{"formula": "Hg₂CdSe₃", "sg": "No. 9", "xc": "HSE06", "calculated band gap [eV]": 0.3}
{"formula": "V₂₀Si₄C₇As", "sg": "No. 35", "case": "(221) facet", "xc": "r²SCAN", "surface energy [J/m²]": 2.7}
{"formula": "MgTi5O10", "sg": "P21", "case": "(001) surface", "xc": "r2SCAN+U", "adsorption energy of H2O on a metal or metalloid ion [eV]": -0.93, "adsorption energy of NH3 on a metal or metalloid ion [eV]": -1.11, "adsorption energy of H2O on a metal or metalloid ion less that of NH3 [eV]": 0.17}
{"formula": "TaRe₂B", "sg": "No. 63", "xc": "r²SCAN", "energy of formation [eV per atom]": -0.5}
{"formula": "Li3Sb", "sg": "Fm-3m", "xc": "r2SCAN+rVV10", "shear modulus [GPa]": 29, "Young's modulus [GPa]": 68}
{"formula": "Ni₃Cu₇", "sg": "No. 12", "xc": "r2SCAN+rVV10", "density [g/cm³]": 9.42, "energy above competing phases [meV/atom]": 38, "cohesive energy [eV/atom]": 4.33, "states at Fermi level [per eV per atom]": 0.51}
{"formula": "TiNiSi-type NbOsSi", "xc": "r²SCAN", "density [g/cm³]": 11.55, "energy above competing phases [meV/atom]": -138, "cohesive energy [eV/atom]": 7.04, "states at Fermi level [per eV per atom]": 0.64}
{"formula": "Mg₂HgF₆", "sg": "No. 162", "xc": "HSE06", "calculated band gap [eV]": 5.0}